First-principles data

TlNdMo2O8 (thallium neodymium molybdenum oxide) (P4/nnc, no. 126), temperature: 300 K
functional: r2SCAN
wavenumber below which modes carry 50% of the heat in a polycrystal with 100 nm grains: 93 1/cm
wavenumber below which modes carry 90% of the heat in a polycrystal with 100 nm grains: 321 1/cm

Ba3Cu3Sc4O12 (barium copper scandium oxide) (I4/mcm, no. 140), temperature: 300 K
functional: r2SCAN
wavenumber below which modes carry 50% of the heat in a polycrystal with 100 nm grains: 75 1/cm
wavenumber below which modes carry 90% of the heat in a polycrystal with 100 nm grains: 336 1/cm

Ba2SeF2 (I4/mmm, no. 139), temperature: 600 K
functional: r²SCAN+rVV10
wavenumber below which modes carry 50% of the heat in a polycrystal with 100 nm grains: 66 1/cm
wavenumber below which modes carry 90% of the heat in a polycrystal with 100 nm grains: 237 1/cm

CaHf(AsO4)2 (I-4m2, no. 119), temperature: 300 K
functional: r2SCAN
wavenumber below which modes carry 50% of the heat in a polycrystal with 100 nm grains: 84 1/cm
wavenumber below which modes carry 90% of the heat in a polycrystal with 100 nm grains: 250 1/cm

PrYbSe3 (praseodymium ytterbium selenide) (Cmcm, no. 63), temperature: 300 K
functional: r²SCAN+rVV10
wavenumber below which modes carry 50% of the heat in a polycrystal with 100 nm grains: 57 1/cm
wavenumber below which modes carry 90% of the heat in a polycrystal with 100 nm grains: 130 1/cm

Sc2TiVO6 (scandium titanium vanadium oxide) (R3, no. 146), temperature: 600 K
functional: r²SCAN+U
wavenumber below which modes carry 50% of the heat in a polycrystal with 100 nm grains: 108 1/cm
wavenumber below which modes carry 90% of the heat in a polycrystal with 100 nm grains: 246 1/cm

NdZnPO (R-3m), at 600 K
functional: r2SCAN
wavenumber below which modes carry 50% of the heat in a polycrystal with 100 nm grains: 74 1/cm
wavenumber below which modes carry 90% of the heat in a polycrystal with 100 nm grains: 138 1/cm

Ba3MgSb2O9 (P-3m1, no. 164), temperature: 300 K
functional: r2SCAN
wavenumber below which modes carry 50% of the heat in a polycrystal with 100 nm grains: 82 1/cm
wavenumber below which modes carry 90% of the heat in a polycrystal with 100 nm grains: 241 1/cm

Y3AuO6 (yttrium gold oxide) (P-1, no. 2), temperature: 600 K
functional: r2SCAN
wavenumber below which modes carry 50% of the heat in a polycrystal with 100 nm grains: 79 1/cm
wavenumber below which modes carry 90% of the heat in a polycrystal with 100 nm grains: 312 1/cm

ZnCoPdO4 (zinc cobalt palladium oxide) (Imma, no. 74), temperature: 600 K
functional: r²SCAN+U
wavenumber below which modes carry 50% of the heat in a polycrystal with 100 nm grains: 83 1/cm
wavenumber below which modes carry 90% of the heat in a polycrystal with 100 nm grains: 233 1/cm

Mn2RhSe4 (manganese rhodium selenide) (Cm, no. 8), temperature: 300 K
functional: r2SCAN
wavenumber below which modes carry 50% of the heat in a polycrystal with 100 nm grains: 53 1/cm
wavenumber below which modes carry 90% of the heat in a polycrystal with 100 nm grains: 110 1/cm

As2Te3O11 (P-1), at 300 K
functional: r²SCAN+rVV10
wavenumber below which modes carry 50% of the heat in a polycrystal with 100 nm grains: 47 1/cm
wavenumber below which modes carry 90% of the heat in a polycrystal with 100 nm grains: 200 1/cm

Na3AuO2 (sodium gold oxide) (P42/mnm, no. 136), temperature: 300 K
functional: r2SCAN
wavenumber below which modes carry 50% of the heat in a polycrystal with 100 nm grains: 49 1/cm
wavenumber below which modes carry 90% of the heat in a polycrystal with 100 nm grains: 240 1/cm

Y2PdO4 (yttrium palladium oxide) (Pbca, no. 61), temperature: 300 K
functional: r2SCAN
wavenumber below which modes carry 50% of the heat in a polycrystal with 100 nm grains: 95 1/cm
wavenumber below which modes carry 90% of the heat in a polycrystal with 100 nm grains: 274 1/cm

2H-LiNbS2 (P63/mmc, no. 194), temperature: 600 K
functional: r2SCAN
wavenumber below which modes carry 50% of the heat in a polycrystal with 100 nm grains: 138 1/cm
wavenumber below which modes carry 90% of the heat in a polycrystal with 100 nm grains: 177 1/cm

MgSc2Te4 (Fd-3m), at 600 K
functional: r²SCAN+rVV10
wavenumber below which modes carry 50% of the heat in a polycrystal with 100 nm grains: 36 1/cm
wavenumber below which modes carry 90% of the heat in a polycrystal with 100 nm grains: 94 1/cm